Calculated properties

According to GGA-PBEsol, lithium niobate-type ZnGeO3 (-1% biaxial strain in the (0001) plane) has a calculated band gap of 1.7 eV.
At the RPBE level, Lu2ScGa9 [P-3m1] shows a volume of 19 Å³ per atom.